Simulation summary

We ran DFT-r2SCAN on Nb₃O₅ (space group #1) and found that its atomic volume is 12.0 Å³/atom.
When Sn2C3Si3 (space group Amm2) is calculated with AM05, the atomic volume is 15.1 Å³/atom.
When C₆H₅FN₂ (space group #2) is calculated with rVV10 (remark: doubtful), the directionally averaged hole effective mass (harmonic mean) is 4.394 m₀.
We ran DFT-HSE06 on Hf4Rh4Sb3As (space group P-43m) (on the lattice of Ti4Rh4Sb3As) (remark: doubtful: two programs disagree under PBEsol) and found that its me* is 0.34 m₀.
We ran DFT-r2SCAN on CoIr (space group #221) (remark: not the ground state) and found that its density of states N(E) averaged over approximately EF ± 0.2 eV is 0.633 states/eV per atom, its average Fermi velocity is 5.571 10⁵ m/s, its electron spin polarization in an energy window around EF is -59.28 %, its GH is 97.02 GPa, its E_VRH is 258.4 GPa and its elastic constant C11 is 310.0 GPa.
We ran BEEF-vdW on Cu₂Ni₅ (space group #71) and found that its density of states N(E) averaged over approximately EF ± 0.2 eV is 1.402 states/eV per atom, its electron spin polarization in an energy window around EF is -74.32 % and its largest atomic spin magnetic moment is 0.551 μ_B.
When Al₂Co₃Fe (space group #123) is calculated with DFT-PBEsol, the net magnetic moment μ is 0.85 μB per atom.
When RbSeO₂F (space group #11) (-1.6% biaxial strain in the (001) plane) is calculated with DFT-PBEsol, the E_strain is 2.138 meV/atom and the avg. in-plane stress (+ = tension) is -0.864 GPa.